At the PBEsol level, Ag2 Li7 Mg5 Ni4 in Cm shows an average distance from Mg to its 14 nearest neighbors of 2.882 Å and an average distance from Li to its 14 nearest neighbors of 2.861 Å.